Relaxed structures from a DFT study of these cases:
- an O vacancy with added H near the interface of amorphous Hf0.5Zr0.5O2 on amorphous SiO2
- an O vacancy near the interface of amorphous Hf0.5Zr0.5O2 on amorphous SiO2

They can include metastable forms and reference structures, such as a clean host or a free molecule. Learned potentials proposed many of the starting structures, and made any amorphous part.

A periodic cell (HHf20O149Si35Zr20, net moment 1 μB), relaxed in r2SCAN:
225
Lattice="11 0 0 0 11 0 0 0 24.4819" pbc="T T T"
O 7.059 3.692 0.074
Hf 8.061 7.347 0.149
Si 8.012 2.374 0.205
Zr 3.294 10.751 0.261
O 0.793 8.659 0.479
O 1.235 3.269 0.552
Hf 4.34 7.583 0.926
O 7.056 1.253 0.954
O 9.335 2.781 1.086
Zr 10.632 4.652 1.151
O 6.259 7.967 1.228
Hf 10.792 10.275 1.248
O 1.569 0.274 1.277
O 8.715 5.799 1.428
O 9.07 8.729 1.382
Zr 7.294 10.083 1.491
O 3.982 0.866 1.898
O 3.389 9.237 1.93
O 9.114 0.145 2.031
Zr 2.253 2.133 2.095
O 0.677 5.91 2.282
O 4.237 3.335 2.499
O 3.448 6.686 2.493
Hf 5.707 1.939 2.734
O 0.259 1.655 3.025
O 7.406 3.034 2.963
O 0.291 9.185 2.975
O 5.848 10.805 2.953
Hf 9.289 1.939 3.115
O 9.831 4.165 3.227
Hf 7.901 5.013 3.166
Hf 1.695 7.663 3.252
O 7.538 9.133 3.296
O 1.75 3.615 3.447
Zr 9.414 8.415 3.513
O 5.956 5.487 3.585
Zr 3.723 10.46 3.557
Zr 3.953 5.014 3.669
O 2.58 1.043 3.981
O 8.342 6.676 4.325
O 8.181 0.682 4.371
Zr 0.397 5.057 4.357
O 0.009 7.157 4.424
O 2.766 8.766 4.563
O 5.393 1.712 4.682
O 2.233 6.014 4.666
Zr 6.726 10.138 4.875
Hf 1.136 2.05 5.004
O 10.004 2.388 5.221
O 4.709 10.197 5.277
O 3.908 3.9 5.401
O 7.612 4.413 5.399
O 9.162 9.272 5.389
O 6.181 8.209 5.495
O 0.296 0.222 5.637
Zr 6.56 6.241 5.634
O 4.511 6.314 5.634
O 1.281 3.904 5.885
O 10.171 5.315 6.036
Zr 9.211 0.425 6.109
Zr 9.79 7.37 6.181
Hf 4.179 8.384 6.196
Hf 4.468 2.199 6.383
Zr 9.034 3.693 6.58
Hf 2.77 5.18 6.626
O 2.438 1.633 6.663
O 7.287 10.725 6.755
O 8.014 6.724 7.113
O 0.465 8.124 7.197
Zr 0.901 10.155 7.174
O 8.396 1.891 7.257
O 2.826 9.696 7.406
O 3.193 7.02 7.525
O 4.877 0.577 7.607
O 5.905 2.914 7.668
O 9.874 10.389 7.804
O 3.416 3.725 8.02
O 5.115 8.746 7.981
O 1.209 5.566 8.08
O 0.037 3.039 8.169
Zr 6.776 1.015 8.288
O 5.762 5.759 8.254
O 8.842 4.316 8.524
Zr 1.857 2.261 8.563
O 0.982 0.418 8.75
Hf 1.693 7.454 8.796
Hf 7.736 6.013 8.988
Hf 4.021 10.352 9.018
Hf 5.089 4.018 9.339
Zr 10.826 4.66 9.344
Hf 4.906 7.375 9.428
O 3.362 1.296 9.603
O 9.618 6.433 9.749
O 3.189 8.508 9.738
O 0.453 8.941 9.742
O 6.072 10.459 9.679
O 8.426 1.121 9.759
Zr 10.126 10.833 9.779
O 6.948 7.59 9.932
O 3.795 5.797 10.04
O 5.955 2.213 10.166
O 6.897 4.606 10.291
O 1.395 3.598 10.421
O 1.117 6.338 10.552
Hf 7.951 2.889 10.711
O 9.077 9.276 10.79
O 9.81 3.696 11.023
Zr 10.499 7.761 10.99
O 3.986 3.651 11.131
Zr 7.039 9.394 11.066
O 10.898 0.943 11.167
O 5.115 8.31 11.397
O 3.886 10.581 11.355
Hf 4.187 1.674 11.486
Hf 2.597 5.098 11.527
Hf 0.28 2.651 11.989
Si 4.161 9.293 12.282
O 7.332 10.886 12.308
O 2.367 1.88 12.447
H 8.973 6.598 12.354
O 7.814 2.438 12.582
O 0.259 7.734 12.784
O 5.396 1.547 13.03
O 0.996 4.374 13.107
O 3.466 5.909 13.121
O 7.287 8.187 13.141
O 2.893 8.693 13.093
Si 6.96 1.187 13.185
O 5.192 9.725 13.499
Si 8.389 7.088 13.633
Si 1.828 1.418 13.936
O 0.302 1.906 13.861
O 1.936 10.842 14.112
Si 6.129 8.669 14.265
O 9.623 4.15 14.374
O 7.698 5.859 14.392
Si 0.062 7.559 14.365
Si 4.306 6.025 14.482
O 5.343 7.297 14.522
Si 2.318 9.345 14.477
Si 0.228 4.532 14.566
O 9.463 7.816 14.59
O 7.382 0.92 14.723
O 5.064 4.6 14.71
O 0.404 6.102 14.905
O 2.769 2.148 15.007
O 1.009 8.628 15.084
Si 8.398 4.696 15.305
O 6.999 9.384 15.428
O 3.432 9.303 15.647
O 7.201 3.749 15.868
O 0.678 3.813 15.934
O 3.454 6.269 15.859
Si 7.628 10.851 15.883
Si 5.582 3.879 16.074
O 4.925 2.424 16.376
O 9.187 10.9 16.35
Si 3.374 1.975 16.491
O 9.15 5.338 16.574
O 3.079 0.486 17.012
O 0.298 1.394 16.988
Si 3.371 9.918 17.143
O 6.835 0.271 17.217
Si 0.882 2.908 17.248
O 5.056 4.796 17.324
Si 4.185 6.177 17.313
O 2.487 2.896 17.491
Si 9.981 0.633 17.571
O 5.289 7.336 17.558
O 4.77 9.827 17.861
Si 8.92 5.679 18.128
O 2.369 9.04 18.052
O 7.586 6.51 18.282
Si 6.172 10.352 18.348
O 9.136 1.796 18.357
O 3.077 6.445 18.461
O 0.151 3.448 18.596
O 10.167 6.554 18.63
Si 6.429 7.497 18.7
O 7.02 9.007 18.669
O 10.322 10.532 18.707
O 8.709 4.322 18.965
Si 2.591 7.854 19.146
Si 9.687 3.073 19.208
O 5.968 0.226 19.667
O 1.197 7.6 19.849
Si 10.66 7.219 20.009
O 5.898 7.09 20.176
Si 9.879 10.184 20.232
O 3.64 8.352 20.291
O 9.855 8.578 20.377
O 8.412 10.748 20.594
O 9.694 2.809 20.817
Si 7.01 0.501 20.852
O 7.209 2.089 20.933
O 10.467 6.139 21.204
Si 4.721 7.542 21.198
O 10.941 10.894 21.232
Si 8.374 2.833 21.768
O 3.94 6.273 21.823
O 7.849 4.314 22.124
O 6.32 10.988 22.207
O 5.403 8.507 22.328
Si 0.452 0.315 22.7
O 1.023 1.85 22.699
O 1.066 7.481 22.665
O 5.233 4.222 22.77
Si 10.687 6.565 22.757
O 2.627 4.095 22.884
Si 3.903 5.13 22.991
O 1.739 10.253 23.029
Si 6.125 9.71 23.145
O 8.551 2.028 23.178
Si 6.719 4.631 23.257
O 9.46 7.441 23.271
Si 1.995 2.789 23.622
O 6.801 6.171 23.638
Si 1.623 8.645 23.603
O 10.828 5.321 23.786
O 7.509 9.315 23.889
O 10.43 10.998 23.881
O 3.203 8.585 23.967
O 3.123 1.781 24.216
O 3.959 5.903 24.404
O 5.262 10.204 24.447

A periodic cell (HHf20O149Si35Zr20, charge +3), relaxed in r2SCAN:
225
Lattice="11 0 0 0 11 0 0 0 24.4819" pbc="T T T"
O 7.068 3.733 0.147
Hf 8.058 7.395 0.08
Si 8.026 2.411 0.234
Zr 3.303 10.747 0.248
O 1.24 3.301 0.549
O 0.822 8.67 0.458
Hf 4.373 7.577 0.918
O 7.058 1.281 0.962
O 9.352 2.839 1.105
Zr 10.672 4.677 1.135
O 6.287 8.032 1.237
Hf 10.817 10.291 1.198
O 1.59 0.277 1.325
O 9.085 8.768 1.346
O 8.742 5.87 1.404
Zr 7.306 10.11 1.447
O 4.002 0.862 1.886
O 3.369 9.217 1.942
O 9.152 0.201 1.985
Zr 2.294 2.162 2.056
O 0.666 5.983 2.305
O 4.266 3.334 2.454
O 3.471 6.692 2.501
Hf 5.733 1.937 2.655
O 0.276 9.16 2.928
O 5.872 10.801 2.899
O 0.311 1.75 3.034
O 7.438 3.02 2.973
Hf 7.901 4.999 3.048
Hf 9.33 1.952 3.093
O 9.839 4.212 3.223
Hf 1.731 7.708 3.221
O 7.627 9.202 3.294
O 1.844 3.705 3.418
Zr 9.426 8.328 3.377
O 5.956 5.494 3.542
Zr 3.711 10.482 3.526
Zr 3.904 4.98 3.627
O 2.649 1.122 3.991
O 8.357 6.674 4.215
Zr 0.416 5.107 4.326
O 8.264 0.661 4.38
O 10.996 7.21 4.472
O 5.484 1.674 4.628
O 2.708 8.817 4.58
O 2.248 6.056 4.673
Zr 6.725 10.191 4.81
Hf 1.166 2.093 4.978
O 10.015 2.418 5.216
O 4.715 10.199 5.215
O 9.346 9.122 5.329
O 3.92 3.918 5.401
O 7.569 4.44 5.413
O 6.193 8.262 5.417
Zr 6.566 6.309 5.461
O 0.331 0.264 5.609
O 4.555 6.319 5.713
O 1.264 3.941 5.88
O 10.152 5.367 5.951
Zr 9.271 0.483 6.112
Hf 4.174 8.385 6.167
Hf 4.485 2.166 6.254
Zr 9.806 7.354 6.253
Zr 9.015 3.732 6.5
O 2.473 1.664 6.626
Hf 2.769 5.191 6.646
O 7.385 10.684 6.713
Zr 0.953 10.026 7.018
O 7.972 6.78 7.117
O 2.889 9.746 7.217
O 8.427 1.935 7.289
O 0.396 8.023 7.35
O 4.882 0.557 7.496
O 3.099 7.044 7.548
O 5.911 2.829 7.611
O 9.977 10.387 7.757
O 3.392 3.741 8.047
O 5.071 8.7 7.955
O 1.167 5.495 8.135
Zr 6.781 0.919 8.198
O 0.036 2.867 8.216
O 9.056 4.67 8.342
Zr 1.896 2.175 8.524
O 5.568 5.678 8.532
O 1.23 0.185 8.694
Hf 3.911 10.429 8.908
Hf 7.553 5.957 8.977
Hf 1.695 7.32 9.023
Hf 5.123 3.765 9.271
Zr 10.839 4.501 9.315
Hf 4.768 7.426 9.438
O 5.964 10.44 9.54
O 3.451 1.402 9.604
O 8.389 0.847 9.726
O 3.115 8.688 9.687
Zr 10.251 10.661 9.73
O 6.838 7.59 9.842
O 0.403 8.768 9.92
O 7.041 4.29 10.068
O 3.251 6.171 10.12
O 5.943 2.06 10.225
O 1.376 3.496 10.453
O 0.726 6.184 10.631
O 9.033 6.173 10.58
O 9.038 9.194 10.688
Hf 7.934 2.562 10.751
Zr 7.022 9.439 10.848
O 10.892 0.926 11.04
O 9.718 3.574 10.964
O 4.011 3.761 11.061
H 9.065 5.325 11.076
Zr 10.351 7.68 11.193
O 5.124 8.392 11.403
O 3.867 10.679 11.409
Hf 2.457 5.033 11.532
Hf 4.147 1.731 11.557
Hf 0.228 2.58 12.006
O 7.153 10.85 12.177
Si 4.168 9.379 12.288
O 2.327 1.946 12.497
O 7.838 2.291 12.658
O 10.867 7.873 13.022
O 5.358 1.575 13.1
O 0.765 4.379 13.093
O 3.245 5.841 13.139
O 2.958 8.711 13.134
Si 6.887 1.081 13.186
O 7.494 8.135 13.309
O 5.218 9.756 13.546
O 0.234 1.78 13.835
Si 1.79 1.401 13.98
Si 6.056 8.532 14.088
O 2 10.831 14.133
O 5.247 7.197 14.279
O 9.415 4.333 14.375
Si 4.154 5.972 14.444
O 7.382 0.586 14.634
Si 0.046 4.59 14.564
Si 0.065 7.67 14.61
Si 2.471 9.371 14.557
O 4.919 4.565 14.685
Si 8.212 7.796 14.781
O 0.259 6.143 14.97
O 2.692 2.158 15.051
O 7.8 6.297 15.088
O 9.653 8.242 15.22
O 1.236 8.566 15.177
O 7.128 9 15.448
Si 8.343 4.8 15.509
O 3.578 9.398 15.741
O 7.084 3.839 15.834
O 3.389 6.351 15.825
O 0.53 3.773 15.859
Si 7.578 10.707 15.922
Si 5.47 3.913 16.076
O 4.839 2.463 16.425
Si 3.287 2.01 16.548
O 9.046 10.854 16.523
O 9.211 5.02 16.831
O 6.463 0.037 16.984
O 0.169 1.414 16.997
O 3.038 0.522 17.093
Si 0.749 2.941 17.228
O 4.966 4.862 17.299
Si 4.122 6.252 17.282
Si 3.332 9.959 17.264
O 2.352 2.946 17.483
O 5.252 7.405 17.471
Si 9.908 0.649 17.675
O 2.256 9.043 18.038
O 7.502 6.459 18.184
O 4.582 9.844 18.238
Si 8.846 5.612 18.285
O 3.043 6.501 18.447
Si 6.079 10.323 18.38
O 9.048 1.801 18.457
O 0.032 3.492 18.579
Si 6.38 7.487 18.642
O 6.988 9.001 18.623
O 10.038 6.591 18.697
O 10.303 10.536 18.765
O 8.62 4.336 19.234
Si 2.522 7.881 19.159
Si 9.632 3.08 19.303
O 6.176 0.386 19.542
O 1.132 7.595 19.841
O 5.83 7.104 20.11
Si 10.605 7.233 20.052
O 3.55 8.346 20.337
Si 9.899 10.191 20.301
O 9.823 8.591 20.459
O 8.469 10.795 20.721
Si 7.064 0.565 20.857
O 9.747 2.775 20.902
O 7.232 2.148 21.012
O 10.458 6.13 21.23
Si 4.684 7.546 21.179
O 0.034 10.879 21.226
Si 8.418 2.857 21.837
O 3.962 6.26 21.83
O 6.248 10.986 22.116
O 7.92 4.341 22.223
O 5.405 8.496 22.303
O 1.105 7.491 22.644
Si 0.512 0.333 22.685
O 1.067 1.867 22.69
O 5.265 4.214 22.795
Si 10.724 6.585 22.758
O 2.652 4.107 22.89
Si 3.935 5.128 22.996
O 1.799 10.274 23.047
Si 6.107 9.729 23.09
O 8.566 2.029 23.236
Si 6.735 4.644 23.297
O 9.505 7.472 23.277
Si 2.013 2.814 23.619
Si 1.664 8.647 23.586
O 6.783 6.193 23.663
O 10.87 5.352 23.801
O 7.502 9.351 23.841
O 10.474 0.021 23.854
O 3.238 8.58 23.974
O 3.114 1.81 24.277
O 3.989 5.897 24.419
O 5.268 10.24 24.412

A periodic cell (HHf20O149Si35Zr20, charge +2, net moment 1 μB), relaxed in r2SCAN:
225
Lattice="11 0 0 0 11 0 0 0 24.4819" pbc="T T T"
O 7.058 3.712 0.138
Hf 8.064 7.375 0.113
Si 8.02 2.389 0.235
Zr 3.3 10.736 0.259
O 0.815 8.655 0.472
O 1.233 3.292 0.552
O 7.049 1.257 0.949
Hf 4.367 7.58 0.935
O 9.346 2.82 1.103
Zr 10.661 4.668 1.159
Hf 10.81 10.264 1.232
O 1.583 0.258 1.326
O 6.287 8.009 1.256
O 8.74 5.808 1.368
O 9.084 8.733 1.393
Zr 7.314 10.097 1.475
O 3.998 0.854 1.885
O 3.394 9.228 1.937
O 9.142 0.188 1.993
Zr 2.281 2.151 2.062
O 0.628 5.989 2.337
O 4.238 3.321 2.44
O 3.442 6.699 2.5
Hf 5.716 1.928 2.66
O 5.878 10.805 2.912
O 0.302 1.734 3.024
O 7.431 2.982 2.955
Hf 7.872 4.966 3.026
O 0.27 9.144 2.963
Hf 9.328 1.942 3.106
O 9.826 4.196 3.23
Hf 1.711 7.689 3.27
O 7.634 9.211 3.325
O 1.812 3.699 3.415
O 5.928 5.462 3.492
Zr 9.422 8.314 3.465
Zr 3.714 10.481 3.536
Zr 3.89 4.975 3.611
O 2.635 1.114 3.98
O 8.323 6.646 4.143
O 8.277 0.652 4.397
Zr 0.378 5.111 4.365
O 10.987 7.202 4.543
O 5.461 1.696 4.631
O 2.719 8.825 4.582
O 2.233 6.055 4.673
Zr 6.731 10.194 4.837
Hf 1.166 2.108 4.975
O 10.015 2.431 5.221
O 4.727 10.206 5.218
O 7.566 4.418 5.335
O 3.904 3.926 5.371
Zr 6.58 6.301 5.439
O 6.2 8.257 5.4
O 9.316 9.08 5.41
O 0.324 0.27 5.567
O 4.563 6.315 5.683
O 1.263 3.954 5.878
O 10.133 5.371 6.018
Zr 9.285 0.469 6.131
Hf 4.202 8.386 6.171
Hf 4.487 2.209 6.279
Zr 9.841 7.353 6.418
Zr 8.973 3.727 6.496
O 2.468 1.678 6.615
Hf 2.783 5.213 6.639
O 7.392 10.68 6.737
Zr 1.024 10.081 6.99
O 7.918 6.713 7.068
O 2.95 9.778 7.192
O 8.446 1.916 7.297
O 0.565 8.095 7.283
O 4.891 0.597 7.493
O 5.956 2.87 7.6
O 3.157 7.052 7.551
O 10.036 10.392 7.754
O 5.113 8.727 7.938
O 3.443 3.741 8.004
O 1.235 5.49 8.12
Zr 6.783 0.945 8.205
O 0.046 2.916 8.22
O 8.976 4.549 8.372
Zr 1.892 2.237 8.523
O 5.625 5.717 8.535
O 1.299 0.216 8.682
Hf 3.893 10.47 8.902
Hf 7.635 5.994 9.001
Hf 1.703 7.344 8.993
Hf 5.165 3.821 9.267
Zr 10.802 4.593 9.303
Hf 4.808 7.458 9.418
O 5.943 10.484 9.541
O 3.458 1.442 9.598
O 8.386 0.832 9.746
O 3.14 8.711 9.667
Zr 10.31 10.661 9.727
O 6.879 7.639 9.844
O 0.449 8.814 9.918
O 7.035 4.342 10.127
O 3.301 6.195 10.11
O 5.966 2.088 10.193
O 1.392 3.55 10.432
O 0.781 6.2 10.622
Hf 7.959 2.592 10.726
O 9.014 6.08 10.703
O 9.069 9.235 10.684
Zr 7.054 9.492 10.806
O 9.751 3.538 10.941
O 10.978 0.93 11.014
O 4.037 3.789 11.04
Zr 10.327 7.658 11.088
H 8.903 5.339 11.322
O 5.155 8.434 11.394
O 3.865 10.713 11.399
Hf 4.172 1.765 11.527
Hf 2.475 5.068 11.496
Hf 0.262 2.601 11.968
O 7.161 10.808 12.233
Si 4.173 9.406 12.259
O 2.364 1.991 12.484
O 7.867 2.27 12.626
O 10.784 7.769 12.959
O 5.382 1.596 13.077
O 0.748 4.384 13.095
O 3.234 5.842 13.145
O 2.952 8.716 13.078
Si 6.903 1.085 13.181
O 7.467 8.118 13.301
O 5.184 9.773 13.557
O 0.253 1.779 13.8
Si 1.809 1.423 13.946
Si 6.036 8.543 14.061
O 2.048 10.856 14.094
O 5.225 7.212 14.286
O 9.395 4.354 14.377
Si 4.144 5.978 14.444
Si 0.032 7.649 14.542
Si 2.457 9.373 14.497
Si 0.033 4.594 14.557
O 7.367 0.639 14.662
O 4.921 4.576 14.692
Si 8.19 7.801 14.767
O 2.687 2.178 15.042
O 0.257 6.143 14.984
O 7.773 6.311 15.119
O 1.191 8.588 15.069
O 9.639 8.239 15.183
O 7.119 9.027 15.428
Si 8.331 4.815 15.518
O 3.53 9.365 15.716
O 3.381 6.344 15.833
O 0.505 3.764 15.855
O 7.078 3.846 15.851
Si 7.578 10.717 15.917
Si 5.462 3.913 16.079
O 4.833 2.458 16.42
Si 3.28 2.007 16.533
O 9.055 10.836 16.51
O 9.208 5.025 16.837
O 6.502 0.053 17.02
O 0.167 1.399 16.993
O 3.034 0.512 17.064
Si 0.738 2.93 17.217
Si 3.312 9.944 17.229
O 4.947 4.845 17.311
Si 4.115 6.243 17.285
O 2.342 2.934 17.477
O 5.26 7.38 17.474
Si 9.906 0.633 17.668
O 2.244 9.046 18.039
O 7.512 6.455 18.214
O 4.583 9.819 18.174
Si 8.853 5.604 18.296
O 9.04 1.785 18.445
Si 6.067 10.309 18.382
O 3.039 6.506 18.451
O 0.024 3.472 18.575
O 6.975 8.989 18.636
O 10.053 6.57 18.713
Si 6.375 7.473 18.654
O 10.304 10.53 18.77
O 8.616 4.319 19.232
Si 2.52 7.888 19.161
Si 9.624 3.06 19.297
O 6.11 0.341 19.579
O 1.134 7.6 19.854
O 5.817 7.085 20.117
Si 10.609 7.224 20.067
O 3.556 8.354 20.333
Si 9.886 10.182 20.302
O 9.817 8.581 20.458
O 8.443 10.775 20.691
Si 7.041 0.544 20.864
O 9.733 2.753 20.895
O 7.221 2.128 20.998
O 10.459 6.124 21.246
Si 4.678 7.544 21.188
O 0 10.874 21.248
Si 8.404 2.838 21.832
O 3.943 6.264 21.838
O 7.906 4.324 22.212
O 6.262 10.981 22.15
O 5.41 8.494 22.301
Si 0.492 0.32 22.709
O 1.05 1.856 22.701
O 1.096 7.488 22.652
O 5.258 4.22 22.791
Si 10.72 6.576 22.779
O 2.648 4.098 22.895
Si 3.925 5.128 23.006
Si 6.114 9.713 23.112
O 1.784 10.262 23.052
O 8.556 2.014 23.23
Si 6.732 4.637 23.298
O 9.499 7.462 23.291
Si 2.003 2.804 23.626
Si 1.655 8.64 23.6
O 6.79 6.184 23.666
O 10.88 5.345 23.817
O 10.463 0.001 23.881
O 7.507 9.333 23.862
O 3.231 8.57 23.976
O 3.107 1.797 24.27
O 3.984 5.896 24.426
O 5.262 10.211 24.424

A periodic cell (HHf20O149Si35Zr20, charge +1), relaxed in r2SCAN:
225
Lattice="11 0 0 0 11 0 0 0 24.4819" pbc="T T T"
O 7.052 3.697 0.135
Hf 8.07 7.365 0.148
Si 8.016 2.377 0.243
Zr 3.303 10.737 0.263
O 0.813 8.651 0.491
O 1.232 3.283 0.552
O 7.044 1.245 0.947
Hf 4.365 7.588 0.939
O 9.342 2.807 1.107
Zr 10.656 4.655 1.181
O 1.583 0.251 1.323
O 6.289 8.003 1.267
Hf 10.806 10.258 1.265
O 8.739 5.778 1.368
O 9.085 8.717 1.427
Zr 7.321 10.093 1.497
O 3.997 0.858 1.883
O 3.421 9.245 1.923
O 9.133 0.183 2.005
Zr 2.273 2.147 2.072
O 0.616 5.983 2.346
O 4.222 3.323 2.437
O 3.431 6.711 2.494
Hf 5.705 1.93 2.67
O 5.884 10.812 2.918
O 0.289 1.713 3.018
O 7.427 2.968 2.952
Hf 7.865 4.954 3.041
O 0.267 9.144 2.99
Hf 9.323 1.937 3.127
O 9.825 4.183 3.241
Hf 1.694 7.674 3.29
O 7.639 9.215 3.347
O 1.777 3.686 3.411
O 5.926 5.451 3.479
Zr 9.425 8.317 3.539
Zr 3.717 10.481 3.539
Zr 3.899 4.986 3.607
O 2.623 1.106 3.974
O 8.316 6.639 4.13
O 8.279 0.649 4.415
Zr 0.36 5.113 4.391
O 5.44 1.711 4.634
O 10.992 7.192 4.571
O 2.727 8.829 4.562
O 2.233 6.053 4.665
Zr 6.734 10.193 4.857
Hf 1.161 2.114 4.977
O 10.011 2.433 5.236
O 4.736 10.199 5.21
O 3.884 3.929 5.343
O 7.585 4.41 5.318
O 6.214 8.248 5.39
O 0.315 0.27 5.542
Zr 6.601 6.296 5.464
O 9.312 9.068 5.473
O 4.58 6.299 5.668
O 1.26 3.964 5.872
O 10.133 5.368 6.075
Zr 9.287 0.461 6.155
Hf 4.217 8.374 6.165
Hf 4.478 2.247 6.295
Zr 8.964 3.717 6.531
Zr 9.854 7.336 6.54
O 2.457 1.7 6.606
Hf 2.787 5.225 6.636
O 7.39 10.678 6.754
Zr 1.058 10.094 6.959
O 7.913 6.694 7.078
O 2.978 9.787 7.144
O 8.453 1.899 7.328
O 0.633 8.126 7.25
O 4.872 0.621 7.471
O 3.158 7.066 7.515
O 5.975 2.901 7.589
O 10.09 10.423 7.766
O 5.14 8.728 7.905
O 3.476 3.744 7.973
O 1.291 5.468 8.123
Zr 6.75 0.961 8.207
O 0.045 2.95 8.202
O 8.915 4.468 8.417
Zr 1.879 2.289 8.523
O 5.673 5.765 8.544
O 1.407 0.21 8.664
Hf 3.82 10.517 8.88
Hf 1.703 7.347 8.967
Hf 7.716 6.034 9.053
Hf 5.198 3.883 9.263
Zr 10.773 4.672 9.303
Hf 4.856 7.509 9.419
O 5.872 10.528 9.527
O 3.461 1.486 9.594
O 3.161 8.73 9.644
Zr 10.381 10.647 9.733
O 8.331 0.756 9.78
O 6.932 7.71 9.849
O 0.496 8.846 9.911
O 3.361 6.217 10.09
O 5.986 2.118 10.156
O 7.029 4.384 10.185
O 1.417 3.591 10.42
O 0.843 6.215 10.631
Hf 7.987 2.613 10.681
O 9.123 9.286 10.707
Zr 7.109 9.597 10.726
O 9.002 6.018 10.802
O 9.784 3.509 10.909
O 0.06 0.965 10.953
O 4.068 3.816 11.023
Zr 10.304 7.639 10.982
O 5.199 8.494 11.386
O 3.846 10.752 11.402
Hf 4.196 1.796 11.5
Hf 2.501 5.105 11.459
H 8.746 5.422 11.521
Hf 0.294 2.628 11.941
Si 4.188 9.441 12.237
O 7.162 10.753 12.285
O 2.399 2.031 12.476
O 7.904 2.235 12.571
O 10.693 7.621 12.906
O 2.963 8.716 13.027
O 5.415 1.614 13.051
O 0.728 4.375 13.111
O 3.224 5.842 13.148
Si 6.926 1.081 13.165
O 7.46 8.079 13.289
O 5.163 9.787 13.572
O 0.268 1.75 13.759
Si 1.829 1.43 13.914
Si 6.033 8.543 14.011
O 2.108 10.87 14.065
O 5.214 7.221 14.277
O 9.372 4.369 14.388
Si 4.14 5.984 14.437
Si 2.449 9.363 14.44
Si 0.003 7.607 14.473
Si 0.016 4.593 14.564
O 7.385 0.682 14.666
O 4.921 4.584 14.695
Si 8.178 7.797 14.753
O 1.149 8.594 14.945
O 2.671 2.194 15.037
O 0.26 6.133 15.015
O 7.748 6.32 15.158
O 9.634 8.224 15.153
O 7.122 9.045 15.394
Si 8.316 4.825 15.534
O 3.476 9.321 15.701
O 3.38 6.341 15.833
O 0.472 3.74 15.858
O 7.068 3.848 15.871
Si 7.574 10.717 15.895
Si 5.451 3.911 16.081
O 4.82 2.455 16.417
Si 3.266 2 16.519
O 9.047 10.816 16.512
O 9.201 5.02 16.851
O 6.502 0.052 17.008
O 3.026 0.498 17.032
O 0.157 1.376 16.997
Si 0.723 2.909 17.215
Si 3.29 9.928 17.201
O 4.928 4.834 17.318
Si 4.111 6.239 17.283
O 2.327 2.914 17.477
O 5.267 7.364 17.471
Si 9.894 0.613 17.668
O 2.229 9.051 18.047
O 4.575 9.805 18.131
O 7.518 6.451 18.243
Si 8.854 5.593 18.311
O 9.027 1.767 18.444
Si 6.054 10.302 18.36
O 3.038 6.514 18.451
O 0.014 3.448 18.579
O 6.963 8.986 18.631
O 10.061 6.549 18.734
Si 6.372 7.467 18.658
O 10.299 10.519 18.778
O 8.609 4.303 19.238
Si 2.517 7.892 19.165
Si 9.612 3.039 19.299
O 6.087 0.324 19.57
O 1.137 7.591 19.868
O 5.809 7.082 20.119
Si 10.613 7.212 20.085
O 3.557 8.359 20.333
Si 9.877 10.171 20.309
O 9.816 8.57 20.465
O 8.424 10.755 20.678
Si 7.024 0.523 20.854
O 9.717 2.73 20.896
O 7.207 2.107 20.996
Si 4.672 7.54 21.193
O 10.46 6.116 21.266
O 10.975 10.87 21.266
Si 8.389 2.82 21.835
O 3.93 6.259 21.833
O 6.254 10.957 22.143
O 7.892 4.308 22.207
O 5.412 8.477 22.31
Si 0.476 0.313 22.728
O 1.035 1.849 22.709
O 1.087 7.487 22.668
O 5.254 4.225 22.792
Si 10.715 6.569 22.802
O 2.643 4.093 22.895
Si 3.917 5.127 23.009
Si 6.12 9.698 23.122
O 1.769 10.256 23.058
O 8.547 2.001 23.232
Si 6.73 4.633 23.304
O 9.493 7.456 23.308
Si 1.998 2.797 23.629
Si 1.646 8.639 23.616
O 6.8 6.178 23.675
O 10.88 5.336 23.832
O 7.511 9.323 23.872
O 10.454 10.991 23.904
O 3.224 8.568 23.974
O 3.109 1.789 24.255
O 3.978 5.9 24.424
O 5.26 10.199 24.421
